Simulation summary

Crystal, Space group, System, Functional, Energy relative to the Cm ordering with 58% unlike pairs [meV per atom]
monoclinic ordered Cd₀.₅Zn₀.₅O, "Cm, #8", Cm order with 50% unlike pairs, MACE-MPA-0 (machine-learned potential), 18.66
monoclinic ordered Cs₀.₇₅Rb₁.₂₅O, "Cm, #8", Cm order with 42% unlike pairs, PBEsol, 0.537